First-principles data

hexagonal TiB₂ [#191], N interstitial, in equilibrium with NH₃ and H₂ at 1 bar each, compound phases excluded by r²SCAN+rVV10 on rescaled r²SCAN geometries (remark: not checked against measurements) -> log10 of the solubility in N atoms per host atom (100 °C) -69.9, log10 of the solubility in N atoms per host atom (400 °C) -38.0, log10 of the solubility in N atoms per host atom (800 °C) -23.0
cubic TiRu [#221], N interstitial, at 1 bar N₂, assuming no compound formation by r2SCAN (remark: not checked against measurements) -> log10 of the solubility in N atoms per host atom (400 °C) -2.7, log10 of the solubility in N atoms per host atom (800 °C) -3.2
Ag [Fm-3m], interstitial N, under 1 bar of N2, if no compound forms by r²SCAN+rVV10 on rescaled r²SCAN geometries (remark: the same calculation in r2SCAN missed its lab check on heats of solution) -> log10 of the solubility in N atoms per host atom (100 °C) -45.2, log10 of the solubility in N atoms per host atom (400 °C) -26.9, log10 of the solubility in N atoms per host atom (800 °C) -18.3
hexagonal VSi₂ [#180], N interstitial, at 1 bar N₂, assuming no compound formation by PBEsol on rescaled r²SCAN geometries (remark: not checked against measurements) -> log10 of the solubility in N atoms per host atom (100 °C) -26.6, log10 of the solubility in N atoms per host atom (400 °C) -16.9, log10 of the solubility in N atoms per host atom (800 °C) -12.3
Os [P63/mmc], N trapped at a vacancy, vacancies in equilibrium, under 1 bar each of NH3 and H2, if no compound forms by r2SCAN (remark: not checked against measurements) -> log10 of the solubility in N atoms per host atom (100 °C) -67.0, log10 of the solubility in N atoms per host atom (400 °C) -36.5, log10 of the solubility in N atoms per host atom (800 °C) -22.1
orthorhombic Mo₂C [#60], N interstitial, N on the C site with the host atom pushed off it, p(N₂) = 1 bar, assuming no compound formation by RPBE on rescaled r²SCAN geometries (remark: not checked against measurements; the lowest interstitial has a host atom off its site, which may take a high barrier to reach; in the undisturbed crystal it would dissolve less, bind to vacancies more strongly and perhaps move faster) -> log10 of the solubility in N atoms per host atom (100 °C) -19.6, log10 of the solubility in N atoms per host atom (400 °C) -12.9, log10 of the solubility in N atoms per host atom (800 °C) -9.7
Ti5Si3 [P63/mcm], interstitial N, under 1 bar each of NH3 and H2, if no compound forms by RPBE on rescaled r²SCAN geometries (remark: not checked against measurements; beyond the dilute limit, so only a formal value) -> log10 of the solubility in N atoms per host atom (100 °C) 35.9, log10 of the solubility in N atoms per host atom (400 °C) 20.1, log10 of the solubility in N atoms per host atom (800 °C) 13.0